First-principles data

## Zr2VC (P63/mmc)
r2SCAN+D3(BJ)-ATM results
density of states within about 0.2 eV of the Fermi level: 0.776 states/eV per atom
spin polarisation near the Fermi level: -5.44 %
largest spin moment on one atom: 1.902 μB

## Hf2O(001) surface (Pnnm), 7.9 Å thin film
TM results
density of states within about 0.2 eV of the Fermi level: 0.683 states/eV per atom